r²SCAN gives the (010) surface of ZnTaNbO6 (Cm) (remark: on (010), next to O and Ta) a r2SCAN activation energy for H<sub>2</sub> dissociation from the gas phase of 0.11 eV, an E<sub>a</sub>(H<sub>2</sub>* dissociation, r2SCAN) of 0.31 eV and a DFT-r2SCAN transition-state energy for bond cleavage in H<sub>2</sub> of 0.11 eV.

r²SCAN predicts that the (10-12) surface of SrPdAs (P63/mmc) (remark: on (10−12), with the saddle 0.12 eV below the gas) has a r2SCAN activation energy for H<sub>2</sub> dissociation from the gas phase of 0 eV.

r²SCAN predicts that a Mg<sub>2</sub>Zn<sub>5</sub>O<sub>7</sub>(0 0 1) slab (I4/mmm) (remark: on (001), next to O and Zn) has a r2SCAN activation energy for H<sub>2</sub> dissociation from the gas phase of 0.67 eV and a DFT-r2SCAN transition-state energy for bond cleavage in H<sub>2</sub> of 0.67 eV.

r²SCAN predicts that a Zn<sub>21</sub>NiIn<sub>2</sub>Te<sub>24</sub>(0 1 0) slab (Pm) (remark: on the second side of (010), next to Ni and Zn) has a r2SCAN activation energy for H<sub>2</sub> dissociation from the gas phase of 0.85 eV.

r²SCAN predicts that a Li<sub>3</sub>In<sub>3</sub>Ga<sub>2</sub>Nb<sub>4</sub>O<sub>8</sub>(0001) slab (P3) (remark: on the In side of (0001), next to In) has a r2SCAN activation energy for H<sub>2</sub> dissociation from the gas phase of 1.6 eV, a r2SCAN energy of H<sub>2</sub> fragments coadsorbed on neighboring sites of 1.34 eV and a DFT-r2SCAN transition-state energy for bond cleavage in H<sub>2</sub> of 1.60 eV.

r²SCAN predicts that a K<sub>2</sub>ZnTe<sub>2</sub>(0 1 0) slab (Ibam) (remark: on (010), next to K, Te and Zn) has a r2SCAN activation energy for H<sub>2</sub> dissociation from the gas phase of 1.81 eV, a DFT-r2SCAN transition-state energy for bond cleavage in H<sub>2</sub> of 1.81 eV and a r2SCAN energy of H<sub>2</sub> fragments coadsorbed on neighboring sites of 1.70 eV.

r²SCAN predicts that a Co<sub>4</sub>SiP<sub>3</sub>(1 0 -1) slab (Pm) (remark: on the P side of (10−1), nearest to Co) has a r2SCAN activation energy for H<sub>2</sub> dissociation from the gas phase of 0.08 eV.

r²SCAN predicts that an Ir<sub>7</sub>CuGe<sub>8</sub>(0 2 1) slab (Pm) (remark: on the first side of (021), nearest to Ir) has a r2SCAN activation energy for H<sub>2</sub> dissociation from the gas phase of 0.04 eV and a DFT-r2SCAN transition-state energy for bond cleavage in H<sub>2</sub> of 0.04 eV.

r²SCAN predicts that the (01-18) surface of Ca16Bi12Sc15NbS20 (R3m) (remark: on the Ca6Bi4Sc5S10 side of (01−18), next to Nb) has a r2SCAN activation energy for H<sub>2</sub> dissociation from the gas phase of 0.05 eV, an E<sub>a</sub>(H<sub>2</sub>* dissociation, r2SCAN) of 0.38 eV and a DFT-r2SCAN transition-state energy for bond cleavage in H<sub>2</sub> of 0.05 eV.

r²SCAN predicts that a ZrGe<sub>2</sub>(0 2 1) slab (Cmcm) (remark: on (021), nearest to Ge and Zr) has a r2SCAN activation energy for H<sub>2</sub> dissociation from the gas phase of 0.35 eV, an E<sub>a</sub>(H<sub>2</sub>* dissociation, r2SCAN) of 0.46 eV and a DFT-r2SCAN transition-state energy for bond cleavage in H<sub>2</sub> of 0.35 eV.

r²SCAN gives the (001) surface of Ra28In24OSe19 (Cm) (remark: on the Ra side of (001), next to In and Ra) a r2SCAN activation energy for H<sub>2</sub> dissociation from the gas phase of 0.7 eV, a DFT-r2SCAN transition-state energy for bond cleavage in H<sub>2</sub> of 0.70 eV and a r2SCAN energy of H<sub>2</sub> fragments coadsorbed on neighboring sites of 0.30 eV.

r²SCAN gives the (110) surface of NbGaSi (Fdd2) (remark: on (110), with the saddle 0.20 eV below the gas) a r2SCAN activation energy for H<sub>2</sub> dissociation from the gas phase of 0 eV.

r²SCAN gives a MoAlSi(0 1 0) slab (Fdd2) (remark: on (010), with the saddle 0.71 eV below the gas) a r2SCAN activation energy for H<sub>2</sub> dissociation from the gas phase of 0 eV.

r²SCAN gives a NaLiBaGeO<sub>4</sub>(1 0 0) slab (I-4) (remark: on (100), nearest to Na and O) a r2SCAN activation energy for H<sub>2</sub> dissociation from the gas phase of 0.16 eV, an E<sub>a</sub>(H<sub>2</sub>* dissociation, r2SCAN) of 0.27 eV, a DFT-r2SCAN transition-state energy for bond cleavage in H<sub>2</sub> of 0.16 eV and a r2SCAN energy of H<sub>2</sub> fragments coadsorbed on neighboring sites of 0.09 eV.

r²SCAN gives a MnScVO<sub>4</sub>(0 0 1) slab (P4<sub>1</sub>22) (remark: on (001), next to Mn and O) a r2SCAN activation energy for H<sub>2</sub> dissociation from the gas phase of 0.21 eV, a DFT-r2SCAN transition-state energy for bond cleavage in H<sub>2</sub> of 0.21 eV and a r2SCAN energy of H<sub>2</sub> fragments coadsorbed on neighboring sites of -0.11 eV.

r²SCAN gives a C40 HfSn<sub>2</sub>(11-21) slab (remark: on (11−21), with the saddle 0.11 eV below the gas) a r2SCAN activation energy for H<sub>2</sub> dissociation from the gas phase of 0 eV.